Computed values

revPBE gives TeCl4 (C2/c) (remark: it relaxed far from the starting structure) a formation energy per atom of -0.6 eV per atom. In the lab, it shows a formation enthalpy of -326.4 kJ/mol (298 K).
GGA-PBE predicts that Zn2Mo3O8 (P6_3mc) has a formation energy per atom of -1.8 eV per atom.